Within hybrid DFT (HSE06), the (11-20) YGaGe surface (space group P3m1) (film thickness 4.1 Å) (remark: doubtful: it includes the strain energy of another functional's geometry) is found to have a surface energy of 1.03 J/m2.
Within DFT (r2SCAN), Sr(i)^0 in SrCaTi2N4 (space group P4mm) (pure-element reservoirs, 32-atom supercell) is found to have a defect formation energy of 4.32 eV.
Within MACE-MPA-0+D3(BJ) (machine-learned potential), Na4Zn2TiSnS2Se6 (space group Cm) is found to have a transverse speed of sound in a polycrystal of 1.611 km/s and an elastic Debye temperature of 186.8 K.
Within optB86b-vdW, Co(Fe) (site 3 of 3) in W2Fe3Al2 (space group R3m) (1 of 12 replaced) (remark: doubtful: the moment doesn't fit the electron count, so bands are partly filled on this k-mesh) is found to have a net spin moment of the cell of 0.781 μB and a largest spin moment on one atom of 0.530 μB.
the (11-20) YCr2O6 surface (space group P-31m) (film thickness 9.8 Å) was studied in DFT (PBEsol), where its work function equals 5.29 eV.
Within DFT (PBEsol), Ge(Ni) in L10 NiFe (doped with 25% germanium) is found to have a density of states within about 0.4 eV of the Fermi level of 0.872 states/eV per atom, a spin polarisation near the Fermi level of -36.77 %, a net spin moment of the cell of 10.94 μB and a largest spin moment on one atom of 2.392 μB.
the (100) Fe5Ga surface (space group C2/m) (film thickness 10.3 Å) was studied in DFT (r2SCAN), where its density of states within about 0.2 eV of the Fermi level equals 0.496 states/eV per atom, its spin polarisation near the Fermi level equals -33.97 % and its largest spin moment on one atom equals 2.995 μB.
the (100) LaNbMnGe2 surface (space group I-4m2) (film thickness 8.1 Å) was studied in DFT (r2SCAN) (remark: doubtful: it includes the strain energy of another functional's geometry), where its surface energy equals 1.71 J/m2.
Within SevenNet-0 (machine-learned potential), S substituting for P (site 1 of 3) in Ga2Al3P5 (space group I-4m2) (1 in 25) is found to have a substitution energy of -0.40 eV.
Within PET-OMAD-S (machine-learned potential), Mg6Pt5Ag (space group P2/m) is found to have an energy of formation of -0.72 eV/atom.
Within MACE-MPA-0 (machine-learned potential), La4AsN3 (space group Pm-3m) is found to have a volume of 21.5 Å³/atom.
Within SevenNet-0 (machine-learned potential), Ir5RhAl6 (space group Cmmm) is found to have a volume of 13.7 Å³/atom.
Within DFT (PBEsol), the (010) surface of TiPt (space group Pnma) (8.9 Å film) is found to have a work function of 4.74 eV.
Within DFT (r2SCAN), the (001) NbRhPt3 surface (space group Cmcm) (film thickness 7.7 Å) is found to have a work function of 4.98 eV.
the (010) Nb5Cr surface (space group Cmmm) (film thickness 20.0 Å) was studied in DFT (PBEsol), where its surface energy equals 2.27 J/m2.
Pb2Hg2SeS3 (space group P3m1) was studied in DFT (r2SCAN), where its mean electron mass equals 0.19 m_e.